DFT results

GGA-PBEsol run on Ga-doped wurtzite ZnO with Ga on 12.5% of cation sites and charge-compensating vacancies on 6.25% of cation sites, stress-free, single Zn39Ga6O48 special quasirandom structure, collective polarization reversal through the hexagonal-BN-like intermediate finished: spontaneous polarization Ps (half the switched charge along c) = 80.6 μC/cm²